Simulation summary

At the r²SCAN level, monoclinic CuS2Tb (P21/c, No. 14) shows a B0 of 88 GPa.

According to r2SCAN+rVV10, Ni2RhS4 (Imma) has a B0 of 114 GPa.

According to r²SCAN, CaVO2 (I41/amd) has a B0 of 148 GPa.

At the r2SCAN+rVV10 level, BaPdIn2 (Cmcm) shows a B0 of 47 GPa.